First-principles data

1. Pb4SSe2Te (R3m), (11-20) surface, 10.8 Å film: r2SCAN electron affinity 3.80 eV
2. CuPd3, film, in (0001) orientation,, about 9 Å thick, with Mn for the outermost Cu: PBEsol magnetic moment 0.65 μB/atom
3. CsCl-type RuSi (Pm-3m, No. 221): r2SCAN+D3(BJ)-ATM density of states within about 0.4 eV of the Fermi level 0.136 states/eV per atom
4. Cu2UP2 (P-3m1, No. 164): r2SCAN (remark: doubtful: it includes the strain energy of another functional's geometry) formation energy -0.72 eV/atom
5. In2Zn3Ge3N8 (Pm, No. 6): vdW-DF2 calculated widest gap near the Fermi level 0.252 eV, calculated gap between filled and empty levels 0.252 eV
6. IrBa3C3N3 (P63/m, No. 176): MVS calculated widest gap near the Fermi level 0.817 eV, calculated gap between filled and empty levels 0.817 eV
7. HfGeO4 (Cmmm, No. 65), (010) slab, 9.9 Å film: MACE-MPA-0 (machine-learned potential) surface energy 1.10 J/m2
8. Pb6Se5Te (P-3m1, No. 164), (10-10) slab, 11.3 Å film: r2SCAN calculated band gap 1.00 eV
9. Ga2CuPt4La (R-3m, No. 166), (11-20) slab, 6.4 Å film: PBEsol work function 4.49 eV
10. W12V14Ti (I4/mmm, No. 139): TM density of states within about 0.4 eV of the Fermi level 1.076 states/eV per atom
11. Pb2Ru (I4/mcm, No. 140): r2SCAN bulk modulus 102 GPa
12. SnInCu6 (P-6m2, No. 187): r2SCAN lattice constant a 5.500 Å, lattice constant c 4.263 Å, density 9.144 g/cm³, mean distance to the nearest neighbour 2.603 Å, shortest distance between two atoms 2.562 Å
13. ordered Sr0.8Ca0.2Te (I4/mmm, No. 139), neutral tellurium vacancy (next to 6 Sr), 30-atom cell, from the pure elements: PBEsol formation energy 4.06 eV
14. Cu2GeSe3 (Cmc21, No. 36), chlorine incorporated on the selenium sublattice (next to 3 Cu and 1 Ge), 1 in 18: r2SCAN lattice constant a 11.82 Å, lattice constant b 6.766 Å, lattice constant c 6.506 Å, mean distance from the doped site to its 4 nearest neighbours 2.512 Å, change in volume per atom 0.497 %
15. CoFe6 (R-3, No. 148): EAM (force field) elastic constant C44 66.78 GPa, Poisson's ratio (Hill average) 0.307, longitudinal speed of sound in a polycrystal 5.900 km/s, transverse speed of sound in a polycrystal 3.111 km/s, elastic Debye temperature 457.1 K
16. Zn5Hf4Sc (P4/mmm, No. 123), (110) slab, 9.2 Å film: HISS density of states within about 0.2 eV of the Fermi level 0.520 states/eV per atom
17. Si6C5Ge (P-4m2, No. 115): OFR2 (remark: doubtful: the cell's symmetry or starting geometry may have kept it from a lower structure) density of states within about 0.4 eV of the Fermi level 0.120 states/eV per atom
18. HgCd2O3 (R-3m, No. 166): MACE-MPA-0 (machine-learned potential) lowest optical phonon at the zone centre (negative if imaginary) 59.83 cm⁻¹
19. β-InSe (P63/mmc, No. 194), titanium incorporated on the indium sublattice, 1 in 16: MACE-MPA-0+D3(BJ) (machine-learned potential) substitution energy 0.10 eV
20. Cu4Ni3Co (P4mm, No. 99), neutral nickel on the cobalt site, 32-atom cell, from the pure elements: MACE-MPA-0 (machine-learned potential) formation energy -0.17 eV
21. GaPt7Ca2P3 (F222, No. 22), sulfur incorporated on the phosphorus sublattice (4-fold site), 1 in 12: r2SCAN density of states within about 0.4 eV of the Fermi level 0.300 states/eV per atom
22. Ca2NH (Fd-3m, No. 227): vdW-DF3-opt2 calculated band gap 1.69 eV
23. FeTeO3F (P21/c, No. 14), (001) slab, 6.2 Å film: r2SCAN (remark: not the ground state) magnetic moment 0.83 μB/atom
24. Rh5RuY6 (Cmmm, No. 65), (010) slab, 21.5 Å film: HSE06 work function 3.51 eV